KNaNiF4 (space group I4mm), +2% uniaxial strain along [110] by PW91 → largest spin moment on one atom 1.690 μB
rhombohedral FeLiRb2F6 (space group R-3m, #166) by r2SCAN meta-GGA → largest spin moment on one atom 4.290 μB
monoclinic VTi3O8 (space group Cm, #8), -3% biaxial strain in (001), no Poisson relaxation by DFT-LDA → largest spin moment on one atom 0.920 μB
Ba4Co3F14 (space group P-62m) by PBE+U → largest spin moment on one atom 2.770 μB